[PBEsol ΔSCF on r2SCAN+rVV10 geometries] clean Ru(0001) surface, surface Ru atom (bonded to H and 9 Ru, and to 2 C of the adsorbate; 0.1 Å above the adsorbate-free surface's top heavy atom) beside intact adsorbed acetylacetone (enol), adsorbed at an areal density of 0.99/nm² (remark: its lab check passed, but had no case like this): EB(Ru 3d5/2) (EF = 0, calibrated to one experimental line) = 279.74 eV, Ru 3d5/2 BE shift from the substrate signal = -0.25 eV